First-principles data

crystal; system; theory; remark; nuclear quadrupole coupling constant C_Q of ⁷¹Ga [MHz]
amorphous form of InGaZnO4; Ga atom (bonded to 5 O at 1.88 to 2.00 Å), melt-quench model no. 6, without defects; r²SCAN with semicore states; "such values missed their lab check; a learned potential made the glass"; 18.4